{"formula": "Si-doped t-Hf0.5Zr0.5O2 (P42/nmc, 6.25% Si on cation sites)", "case": "clamped to the polar phase's (111) plane at +1% biaxial strain, in its own lowest orientation, one quasi-random Hf15Zr15Si2O64 cell", "xc": "HSE06 on r2SCAN+rVV10 geometries", "remark": "the same calculation in r2SCAN+rVV10 missed its lab check; the monoclinic phase is strongly distorted; the tetragonal cell is distorted, and is tetragonal only on average", "energy with respect to the monoclinic-phase film [meV per formula unit]": -38.3}